Calculated properties

CuGe₂N₃ in Cmc2₁, orthorhombic
functional: DFT-HSE06
theoretical lowest direct bandgap: 2.66 eV
theoretical band gap with SOC: 2.54 eV

ZnMn₃TeO₁₀ in P4₂nm, tetragonal
functional: r²SCAN+U
maximum local moment m_max: 2.60 μ_B
net magnetization: 0.00 T
lowest energy among non-FM spin configurations, referenced to FM: -30.5 meV per magnetic atom

magnesium hafnium oxide (MgHfO₃) in R3c, rhombohedral
functional: HSE06 with spin-orbit coupling where it matters, at 300 K
HSE06 electron DOS mass: 0.81 mₑ

LuHf2ZrN5 in Cm
functional: DFT-r2SCAN
atomic volume: 14.2 Å3/atom